Simulation summary

Formula & Symmetry & System & Theory & Remark & Isotropic component of the ⁵⁷Fe A tensor [MHz] & Iron-57 axial hyperfine constant (A∥ − A$_{iso}$)/2 [MHz] \\
\hline
beta-Ga$_{2}$O$_{3}$ & C2/m & complex formed by nitrogen at the oxygen position and iron at the gallium position, charge +1, spin 5/2, on the Ga site with 6 O at a mean 2.00 Å and the O site with 3 Ga at a mean 1.87 Å, about Cs symmetry, nucleus: Fe with 5 O at 1.94 to 2.13 Å and 1 N at 2.09 Å, part of the defect and with the most spin & HSE06 & transition-metal guests' couplings missed their lab check; the orbital term is left out, and may be large & -20.4 & -0.27 \\
zinc-blende Si$_{0.5}$Ge$_{0.5}$ & F$\bar{4}$3m & iron at the silicon position, an ordered alloy, charge -1, spin 5/2, about Td symmetry, nucleus: Fe with 4 Ge at 2.43 Å, part of the defect and with the most spin & DD-PBE0 on HSE06 geometries & transition-metal guests' couplings missed their lab check; the ground state is unsure; the orbital term is left out, and may be large & -4.39 & 0.00 \\
B1 MgO & - & iron at the magnesium position, charge -1, spin 3/2, about D2h symmetry, nucleus: Fe with 6 O at 2.22 to 2.23 Å, part of the defect and with the most spin & DD-PBE0 on HSE06 geometries & transition-metal guests' couplings missed their lab check; the orbital term is left out, and may be large & -23.0 & -3.72 \\
Ge-I & - & iron at a substitutional site, at the measured lattice, charge -2, spin 2, about D2d symmetry, nucleus: Fe with 4 Ge at 2.40 Å, part of the defect and with the most spin & DD-PBE0 on HSE06 geometries & transition-metal guests' couplings missed their lab check; the orbital term is left out, and may be large & -4.87 & -3.88 \\
rutile GeO$_{2}$ & - & iron at the germanium position, charge -1, spin 5/2, about D2h symmetry, nucleus: Fe with 6 O at 1.96 to 1.99 Å, part of the defect and with the most spin & DD-PBE0 on HSE06 geometries & transition-metal guests' couplings missed their lab check; the orbital term is left out, and may be large & -20.7 & -0.05 \\
wurtzite GaN & P63mc & Fe on Ga's site next to P on N's site, charge +1, spin 2, about C3v symmetry, nucleus: Fe with 3 N at 1.91 Å and 1 P at 2.22 Å, part of the defect and with the most spin & r2SCAN on HSE06 geometries & transition-metal guests' couplings missed their lab check; may be spin-contaminated; the orbital term is left out, and may be large & -6.45 & -3.24 \\